Compound  Case  Functional  Remark  Mean energy of the Te p level in the valence band (above the valence band edge) [eV]  Bottom of the Te p level in the valence band (above the valence band edge) [eV]  Top of the Te p level in the valence band (above the valence band edge) [eV]  Filling of the Te p level in the valence band [%]  Share on Te of the Te p level in the valence band [%]
Te-doped 3C-SiC (F-43m) with 6.25% of the C sites substituted (3.0×10²¹ cm⁻³)  periodic neutral impurities, r2SCAN lattice of the undoped host, spin-orbit coupling neglected  TASK on r2SCAN geometries  not checked against measurements  -0.96  -1.55  -0.35  100  29